Calculated properties

* TiN(001)/In₀.₅Ga₀.₅As(001) interface with W substituted for Ti, 0.72×10¹⁴ per cm²: DFT-r2SCAN (remark: the contact is strongly strained; an idealized interface; this method failed its lab check on Si and Ge) dopant energy at the interface relative to that in bulk TiN -0.51 eV
* P3₁21 Se(101̄0) with a P6₃22 Ni₃N(101̄1) overlayer: r²SCAN+rVV10 shortest nearest-neighbour distance across the interface 2.24 Å, interfacial dipole -0.69 eV
* Cmc2₁ Rb₂S₃(100)/P2₁/c As₂Se₃(010) junction: r²SCAN+rVV10 with HSE06 band edges valence-band edge of Rb₂S₃ above that of As₂Se₃ 0.58 eV, conduction-band edge of Rb₂S₃ above that of As₂Se₃ 1.01 eV
* Fm-3m CaF2(110) on Fm-3m Pd(110): r²SCAN+rVV10 (remark: an idealized interface; this method failed its lab check) relaxed-ion inverse interface capacitance 0.5 m²/F, excess equivalent oxide thickness Δteq with ions relaxed in the field 0.2 Å
* P6₃/mmc WS₂(0001) with a R3̄c Al₂O₃(0001) overlayer: r²SCAN+rVV10 work of separation per unit area 0.43 J/m², shortest nearest-neighbour distance across the interface 2.81 Å, interfacial dipole 0.64 eV
* corundum-type Ga₂O₃(011̄2)/CuPd(110) interface: r²SCAN+rVV10 with HSE06 band edges electron barrier height 1.52 eV
* NbIr deposited on Ge(111): DFT-r2SCAN energy per unit interface area 0.60 J/m²
* MoN on GaN(000-1): r²SCAN with HSE06 band edges (remark: this method failed its lab check) electron barrier height 1.38 eV, hole barrier height 1.77 eV
* Be deposited on Ge(110): DFT-r2SCAN energy per unit interface area 1.66 J/m²
* Ta₂O₅(100)/W(110) interface: r²SCAN+rVV10 (remark: this method failed a lab check: a work of adhesion's change between two substrates) interface separation energy 1.97 J/m², Wad (capped at 2γ_metal) 1.97 J/m², equilibrium wetting angle θeq 120 deg
* Pm-3m MgAu(110) on F-43m CdTe(110): r²SCAN+rVV10 with HSE06 band edges (remark: this method failed a lab check: a barrier's change between two metals on one substrate) electron barrier height 0.29 eV, hole barrier height 1.00 eV
* N-terminated Ta₂N(0001)/Co(0001) interface: r²SCAN+rVV10 equilibrium interfacial distance d0 1.36 Å
* ErSi deposited on AlAs(001): DFT-r2SCAN energy per unit interface area -0.34 J/m²
* crystalline Cr on amorphous Al2O3 with 4.5 O/nm² between them: r²SCAN with HSE06 band edges (remark: a learned potential made the glass; doubtful) hole barrier height 3.725 eV
* Ge₇Sn with an amorphous P₀.₇Ti₀.₃O₂.₃₅ overlayer: dielectric-dependent PBE0 (remark: a learned potential made the glass; this method failed its lab check) calculated insulator bandgap Eg 6.182 eV
* NiAl deposited on In₂AsP(001): DFT-r2SCAN energy per unit interface area 1.18 J/m²